{"compound": "Ca4CdCuO6", "space_group": "C2/m", "method": "HSE03", "net magnetic moment μ [μB/atom]": 0.1}
{"compound": "Au4HfMn", "space_group": "P4/mmm, no. 123", "system": "at 8 GPa", "method": "rSCAN", "net magnetic moment μ [μB/atom]": 0.7}
{"compound": "Ag2CoInPd", "space_group": "P3m1, no. 156", "system": "+2.4% biaxial strain in the (0001) plane, other dimensions held", "method": "DFT (PBEsol)", "net magnetic moment μ [μB/atom]": 0.4}
{"compound": "D022 VPd3", "space_group": "I4/mmm", "system": "-1% biaxial strain in the (001) plane", "method": "DFT (PBEsol)", "net magnetic moment μ [μB/atom]": 0.1}
{"compound": "FeCu4S4", "space_group": "I-42m", "system": "+2% uniaxial strain along [001]", "method": "DFT (r2SCAN)", "net magnetic moment μ [μB/atom]": 0.4}
{"compound": "SScTi", "space_group": "P4/nmm, no. 129", "method": "HISS", "net magnetic moment μ [μB/atom]": 0.3}
{"compound": "Mg2O4V", "space_group": "C2/m, no. 12", "method": "HSE12", "net magnetic moment μ [μB/atom]": 0.1}
{"compound": "As2CrCuSr", "space_group": "F222, no. 22", "method": "DFT (PBEsol)", "net magnetic moment μ [μB/atom]": 0.6}